{"formula": "monoclinic ordered Y2Se0.5S1.5Te", "sg": "C2", "xc": "HSE", "formation energy from the elements [eV atom⁻¹]": -2.1}
{"formula": "hexagonal Ta3SnPb2Se6", "sg": "P-62m", "xc": "r²SCAN", "formation energy from the elements [eV atom⁻¹]": -0.7}
{"formula": "hexagonal TaNi6Si4", "sg": "P-6m2", "xc": "DFT-LDA", "formation energy from the elements [eV atom⁻¹]": -0.6}
{"formula": "HfPt2Si2", "sg": "I4/mmm", "xc": "GGA-PBEsol", "formation energy from the elements [eV atom⁻¹]": -0.8}
{"formula": "tetragonal Y2NiZn", "sg": "P4/mmm", "xc": "HSE", "formation energy from the elements [eV atom⁻¹]": -0.4}
{"formula": "tetragonal Ag2HgGeTe4", "sg": "I-42m", "xc": "PBEsol+D3(BJ)", "remark": "doubtful: it includes the strain energy of another functional's geometry", "formation energy from the elements [eV atom⁻¹]": 0.0}
{"formula": "Rb2LaScS4", "sg": "P-3m1", "xc": "GGA-PBEsol", "formation energy from the elements [eV atom⁻¹]": -1.8}
{"formula": "tetragonal Li2CuBiS4", "sg": "I-42m", "xc": "GGA-PBEsol", "formation energy from the elements [eV atom⁻¹]": -0.6}
{"formula": "RaCaPd2O6", "sg": "P3m1", "xc": "HSE", "formation energy from the elements [eV atom⁻¹]": -1.3}
{"formula": "tetragonal Ag2CuVTe4", "sg": "P-42m", "xc": "DFT-LDA", "formation energy from the elements [eV atom⁻¹]": -0.1}
{"formula": "hexagonal TiNb2", "sg": "P63/mmc", "xc": "PET-OMat-S (machine-learned potential)", "formation energy from the elements [eV atom⁻¹]": 0.1}
{"formula": "orthorhombic CaLaRhNi", "sg": "Amm2", "xc": "GGA-PBEsol", "formation energy from the elements [eV atom⁻¹]": -0.4}
{"formula": "TaCr2S6", "sg": "C2/m", "xc": "r²SCAN", "remark": "doubtful: it includes the strain energy of another functional's geometry", "formation energy from the elements [eV atom⁻¹]": -1.0}
{"formula": "orthorhombic Mo2TaSi3", "sg": "Amm2", "xc": "HSE", "formation energy from the elements [eV atom⁻¹]": -0.2}
{"formula": "hexagonal CsGdO2", "sg": "P63/mmc", "xc": "MACE-MPA-0 (machine-learned potential)", "formation energy from the elements [eV atom⁻¹]": -2.7}
{"formula": "monoclinic TlIn4Cl2Br3", "sg": "C2/m", "xc": "PET-MAD-S 1.6 (machine-learned potential)", "formation energy from the elements [eV atom⁻¹]": -0.9}
{"formula": "orthorhombic germanium dioxide", "sg": "Pnma", "xc": "optB88-vdW", "remark": "doubtful: it includes the strain energy of another functional's geometry", "formation energy from the elements [eV atom⁻¹]": -1.7, "experimental value": "GeO2 (phase not stated): formation enthalpy -580 kJ/mol (298 K)"}
{"formula": "cubic NaAg3TiSe4", "sg": "P-43m", "xc": "MS1", "formation energy from the elements [eV atom⁻¹]": -0.7}
{"formula": "tetragonal VPd", "sg": "P4/nmm", "xc": "GGA-PBEsol", "formation energy from the elements [eV atom⁻¹]": -0.2}
{"formula": "tetragonal TiTaRu4Al2", "sg": "P4/mmm", "xc": "PET-OMAD-S (machine-learned potential)", "formation energy from the elements [eV atom⁻¹]": -0.8}
{"formula": "tetragonal Ca3In2Al", "sg": "P4/mmm", "xc": "HSE", "remark": "doubtful: it includes the strain energy of another functional's geometry", "formation energy from the elements [eV atom⁻¹]": -0.4}
{"formula": "BSi2Sb", "sg": "I-42d", "xc": "r²SCAN", "formation energy from the elements [eV atom⁻¹]": 0.1}
{"formula": "monoclinic Nb2S3O", "sg": "Pm", "xc": "TM", "remark": "doubtful: it includes the strain energy of another functional's geometry", "formation energy from the elements [eV atom⁻¹]": -1.4}
{"formula": "hexagonal KBC", "sg": "P63/mmc", "xc": "RPA@r2SCAN", "formation energy from the elements [eV atom⁻¹]": 0.1}
{"formula": "cubic barium chloride", "sg": "Fm-3m", "xc": "RPA@r2SCAN", "formation energy from the elements [eV atom⁻¹]": -2.9, "experimental value": "BaCl2 (Pnma): formation enthalpy -858.6 kJ/mol"}
{"formula": "inverse Heusler Fe2CoGa", "xc": "WC", "remark": "doubtful: it includes the strain energy of another functional's geometry", "formation energy from the elements [eV atom⁻¹]": -0.1}
{"formula": "tetragonal V2PdGa", "sg": "P4/mmm", "xc": "MS-PBEl", "formation energy from the elements [eV atom⁻¹]": -0.4}
{"formula": "hexagonal Nb2BP", "sg": "P63/mmc", "xc": "GGA-PBEsol", "formation energy from the elements [eV atom⁻¹]": -0.9}
{"formula": "monoclinic NiCu2Ag", "sg": "P2/m", "xc": "PET-OMat-S (machine-learned potential)", "formation energy from the elements [eV atom⁻¹]": 0.1}
{"formula": "trigonal Zr3SSe5", "sg": "P31m", "xc": "PET-OMAD-S+D3(BJ) (machine-learned potential)", "formation energy from the elements [eV atom⁻¹]": -1.4}
{"formula": "monoclinic Rb2VBr4I2", "sg": "C2/m", "xc": "r²SCAN", "formation energy from the elements [eV atom⁻¹]": -1.5}
{"formula": "La2PtZnN", "sg": "P4/mmm", "xc": "MS-B86bl", "formation energy from the elements [eV atom⁻¹]": -0.7}